Calculated properties

Compound  Symmetry  Case  Functional  Remark  Result
Pd5HgSe  P4/mmm, #123  r2SCAN lattice parameters and atomic positions  PBEsol  -  product of bulk resistivity and electron mean free path for current along a, with constant mean free path 28.2 ×10⁻¹⁶ Ω m²; c-axis ρ₀λ figure of merit in the constant-mean-free-path approximation 25.6 ×10⁻¹⁶ Ω m²; product of bulk resistivity and electron mean free path ρ_0λ (constant λ, conductivity averaged over directions) 27.3 ×10⁻¹⁶ Ω m²
molybdenum  Im-3m, #229  Mo-site W at the energy barrier top for 1/2[11-1] shear on (112)  r²SCAN  not checked against measurements  segregation energy at the site closest to the fault plane (negative = bound) 0.094 eV; segregation energy at the lowest-energy site near the fault (negative = bound) 0.023 eV
wurtzite-structure GaN containing 4.17 at.% magnesium and 4.17 at.% zirconium relative to total cations  -  fully relaxed Ga44Mg2Zr2N48 supercell, one special quasi-random structure  r2SCAN+rVV10  -  effective coordination number around Ga 4.0; d_mean(Ga), bond length 1.947 Å; effective coordination number around Mg 4.0; d_mean(Mg), bond length 2.045 Å; effective coordination number around Zr 4.0; d_mean(Zr), bond length 2.056 Å
bare a-HfO2  -  reaction Hf(CF3COO)3* + CF3COOH(g) → Hf(CF3COO)4* + H* (on O) at a top Hf atom (originally bonded to 5 O), surface area of 1.19 nm² per cell  rev-vdW-DF2//r2SCAN+rVV10  not checked against measurements; a state may be metastable; crowded by its periodic images; one patch of a glass that a learned potential made  ligand-uptake reaction energy -1.07 eV
single O atom adsorbed on an a-Al2O3 slab bearing 7.2 OH per square nanometre  -  areal density of adsorbates: 0.90 nm⁻²  r2SCAN+rVV10  not checked against measurements; one small patch, and a learned potential made the glass; the surface is metastable, as it has a lower form; at best metastable, as a reacted form is lower in r2SCAN+rVV10; a bond of the surface opens  binding energy to the surface (negative if bound) -1.85 eV; adsorption energy referenced to half a gas-phase O2 molecule 0.98 eV
loss of one O atom from adsorbed CH3O to the Ru(10-15) surface, leaving CH3* and O*  -  -  optB88-vdW//rev-vdW-DF2  the same calculation in rev-vdW-DF2 missed its lab check  activation energy from the adsorbed reactant 1.42 eV
GeH4 adsorbed on Cl-terminated Si(100)-(2×1) with one Cl per dimer atom  -  molecular adsorption, coverage 0.85 nm⁻²  r2SCAN+rVV10  -  deformation energy of the surface 0.00 eV; adsorbate preparation energy 0.00 eV; interaction energy (E_int) of the distorted fragments, adsorbate and surface -0.14 eV; change in nonlocal dispersion energy on adsorption -0.10 eV; adsorption ΔZPE 0.02 eV; highest-frequency harmonic mode of the adsorbate 2178 cm-1
single N atom adsorbed on an a-SiO2 slab bearing 4.1 OH per square nanometre  -  areal density of adsorbates: 0.69 nm⁻²  r2SCAN+rVV10  one small patch, and a learned potential made the glass; the surface is metastable, as it has a lower form; a bond of the surface opens  shortest N-Si bond length between adsorbate and surface 1.76 Å; shortest N-O bond length between adsorbate and surface 1.37 Å; d_min(H···N) for O-H···N hydrogen bonds donated by the surface 1.78 Å
a-InGaZnO4 at a low density of 5.53 g/cm³  -  O atom (bonded to 2 In, 1 Ga and 1 Zn at 1.90 to 2.33 Å), no defects, quench #2  r²SCAN  such values missed their lab check; a learned potential made the glass  oxygen-17 quadrupolar coupling C_Q 2.77 MHz; EFG asymmetry parameter η 0.55
Pd3In  Pm-3m  averaged over orientations, single crystal with fully diffuse surfaces  r2SCAN + a Boltzmann size-effect model  not checked against measurements; its bulk resistivity comes from a calculation that missed its lab check  thin-film resistivity at 295 K and 5 nm thickness 20.4 uOhm cm; thin-film resistivity at 295 K and 10 nm thickness 15.5 uOhm cm; thin-film resistivity at 295 K and 20 nm thickness 12.7 uOhm cm; thin-film resistivity at 295 K and 50 nm thickness 11.0 uOhm cm
single In adatom on a free-standing pristine 1H-MoS2 monolayer  -  relaxed adsorption geometry  r2SCAN+rVV10  the spin state depends on the k-mesh  Hirshfeld magnetic moment of In 0.00 Bohr magnetons; N↑ − N↓ 1 Bohr magnetons
NbSi2  P6222  antisite disorder, long-range order parameter 0.76, where 1 is ordered and 0 random, atoms at rest, averaged over directions  r2SCAN + Kubo-Greenwood on PBEsol geometries  not checked against measurements  ρ_res 211 uOhm cm
two-atom system of uncharged Cs and Ta in free space  -  lowest-energy state found, classical scattering from the repulsive branch, as a function of c.m. collision energy  scalar-relativistic MP2  not checked against measurements; less sure, as one determinant describes the pair poorly  momentum-transport cross section for collisions at 100 eV 5.94 Å²; momentum-transport cross section for collisions at 300 eV 3.80 Å²
reaction [SnCl5(H2O)]⁻ + Cl⁻ ⇌ [SnCl6]²⁻ + H2O in aqueous solution  -  -  r2SCAN-D4/SMD//B3LYP-D4 with no outer waters  the same calculation in ωB97M-V/SMD missed its lab check; the method's mean absolute error on like measurements is 8.8 log units  log10 of the complex formation constant at 25 °C 5.5
two-atom system of uncharged Ru and In in free space  -  lowest electronic state found, relative to the separated-atom limit  scalar-relativistic CCSD(T)  not checked against measurements; less sure, as one determinant describes the pair poorly  pair interaction energy at an interatomic distance of 1.4 Å 43.01 eV; pair interaction energy at an interatomic distance of 1.5 Å 27.91 eV; pair interaction energy at an interatomic distance of 1.6 Å 17.80 eV
iridium  Fm-3m, #225  randomly distributed Al_Ir substitutional defects, defect-to-lattice-site ratio 5.8:100  LDA on PBEsol geometries  -  g(E_F), electronic density of states per atom at the Fermi level 0.87 states/(eV atom)
aluminium nitride  P63mc, #186  IDB* configuration of the (10-10) inversion domain boundary, ε_xx = ε_yy = +2%, with x and y in the plane  PBEsol on r2SCAN geometries  not checked against measurements  fault energy per unit area 182 mJ/m²
dissociative electron attachment to gas-phase PbBr2 yielding Br⁻ and PbBr  -  -  CCSD(T)//ωB97X-D3(BJ)  not checked against measurements  minimum energy thermochemically required for the reaction at 0 K -0.41 eV
two-atom system of uncharged P and Se in free space  -  energetically lowest electronic state obtained  scalar-relativistic r2SCAN  -  energy of the highest occupied orbital at an internuclear distance of 1.1 Å -2.55 eV; energy of the highest occupied orbital at an internuclear distance of 1.2 Å -2.67 eV; energy of the highest occupied orbital at an internuclear distance of 1.3 Å -2.86 eV; energy of the highest occupied orbital at an internuclear distance of 1.4 Å -3.10 eV; energy of the highest occupied orbital at an internuclear distance of 1.5 Å -3.38 eV; energy of the highest occupied orbital at an internuclear distance of 1.6 Å -3.67 eV
surface reaction Ti(NH2)I2_ads → Ti(NH2)I_ads + I_ads on TiN(100), N/Ti termination  -  -  rev-vdW-DF2  -  Ti-I bond length in the transition state (breaking bond) 3.98 Å; magnitude of the imaginary vibrational wavenumber at the saddle point, slab kept rigid 17 cm-1; Q_ads^TS (Bader, net) -0.51 e; ΔZPE‡ (forward) -0.01 eV
amorphous indium zinc oxide with an atomic In:Zn ratio of 1:1  -  O atom (bonded to 3 In and 1 Zn; 3.68 Å from the defect) at interstitial H (charge -1; as a hydroxyl; nearest metals In at 2.6 Å, In at 2.6 Å, Zn at 2.7 Å, In at 2.7 Å and Zn at 2.7 Å)  r²SCAN  not checked against measurements; a learned potential made the glass; the structure isn't a minimum in HSE06; it may ionize in a larger cell; metals trap two of the electrons, and in HSE06 such forms are almost never as stable as charge +1; includes a lasting rearrangement of the glass; without the cell's charged background, about 0.2 eV higher per unit of positive charge; with the core hole its sign may differ  initial-state O 1s core-level binding energy shift relative to the O average in the defect-free film -0.06 eV; ΔE_B(O 1s, initial state) with respect to the same site in the defect-free cell 0.01 eV
reaction Ir(acac)(CO)* → Ir(CO)* + acac* on Si-terminated IrSi(011) (axes b < a < c)  -  acac: acetylacetonate  r2SCAN+rVV10//rev-vdW-DF2  the same calculation in rev-vdW-DF2 missed its lab check; the barrier may be far too high, as the path may not begin at the reactant's lowest pose  activation energy from the adsorbed reactant 1.88 eV
gas-phase dissociative electron attachment e⁻ + MgCl(OMe) → MgCl⁻ + OCH3  -  -  PBE0-D3(BJ)//ωB97X-D3(BJ)  not checked against measurements  minimum energy thermochemically required for the reaction at 0 K 2.23 eV
β-trisilicon tetranitride  P63/m, #176  C_N, N 2c site on the threefold axis, -1 charge state, free-carrier scattering neglected, defect concentration 1 × 10²⁰ cm⁻³, directionally averaged  PBEsol (partly with r2SCAN force constants) + T-matrix and Boltzmann transport  the same calculation in r2SCAN missed its lab check on dopants that give free carriers; the change in the bonds probably reaches beyond the atoms calculated; this method makes the pure crystal's conductivity far too high  lattice thermal conductivity at 300 K with defect scattering from the mass difference only 162 W/mK
zinc-blende boron nitride  -  Mg_i, charge state +2  PBEsol  from a small supercell, whose images affect the defect strongly  Mg self-force constant (same in all directions) 47.8 eV/Å²
sinoite (disilicon dinitride oxide)  -  F_i  r²SCAN  -  Bader charge of the F atom in charge state +1 -0.35 e; Bader charge of the F atom in charge state 0 -0.57 e; Bader charge of the F atom in charge state -1 -0.89 e
wurtzite-structure AlN containing 16.7 at.% indium and 16.7 at.% gadolinium relative to total cations  -  fully relaxed Al32In8Gd8N48 supercell, one special quasi-random structure  HSE06  -  v_L along c at constant D 7.62 km/s
clean (110)-oriented RuAl surface  -  surface Ru atom (bonded to 6 Al and 4 Ru, and to Cl of the adsorbate; level with the adsorbate-free surface's top heavy atom; one of 3 alike) beside reacted MoOCl4 (split into Cl3MoO (on Al and Ru) and Cl (on Al and Ru)), adsorbed at an areal density of 1.00/nm²  r2SCAN on r2SCAN+rVV10 geometries  other products may be lower  net Bader charge of the ruthenium atom in the ground state -1.55 e; Bader charge on Ru in the core-hole state, including the charge of the hole -1.42 e; highest minus lowest initial-state Ru 3d5/2 core-level shift (CLS) among like atoms 0.07 eV
Mo(NH)Cl3 adsorbed on the Mo/N-terminated (001) surface of β-Mo2N  -  -  optB88-vdW//rev-vdW-DF2  the same calculation in rev-vdW-DF2 missed its lab check; the program warned about an electronic state  E_form using solid Mo and HCl, NH3 and H2 gases as references -5.76 eV
amorphous Al2SiO5  -  one H2O molecule, at one cell's bottleneck, centred 1.8 Å from the nearest atom of the undisturbed glass, closest contact H to O 1.56 Å  PBE0-D3(BJ) on r2SCAN+rVV10 geometries  not checked against measurements; a learned potential made the glass; bonds of the glass change; for the intact gas, which may also react with the glass  permeation barrier (highest point on the lowest-barrier path through the glass, relative to the free gas) 0.76 eV; bottleneck energy of the easiest diffusion path through the glass, relative to the most stable site 2.39 eV
gas-phase reaction Mo(NMe2)4 + HF → MoF(NMe2)3 + HNMe2  -  -  transition-state theory on ωB97M-V  not checked against measurements; the reactants first form a complex; a lower saddle may have been missed; the barrier from the reactants' complex may be much higher  log10(k_obs/s⁻¹) under pseudo-first-order conditions, 100 Pa co-reactant, 300 °C 6.4; log10(k_obs/s⁻¹) under pseudo-first-order conditions, 100 Pa co-reactant, 400 °C 5.8
amorphous indium gallium oxide with an atomic In:Ga ratio of 1:1  -  Ga atom (neighbours O at 1.85, 1.85, 1.93 and 1.96 Å; nearest metal In at 3.05 Å; 1.97 Å from the defect) at an O vacancy holding one H (charge 0; as H on metal; the missing O was bonded to 1 In and 2 Ga; nearest metals In at 1.6 Å, Ga at 2.0 Å, Ga at 2.7 Å, Ga at 3.5 Å and In at 3.7 Å)  HSE06 on r2SCAN geometries  a learned potential made the glass; this form is never the stable one in HSE06  s contribution to the local spin moment in the PAW sphere 0.007 electrons; p-orbital spin population in the atom's PAW sphere 0.021 electrons; d-orbital spin population in the atom's PAW sphere 0.012 electrons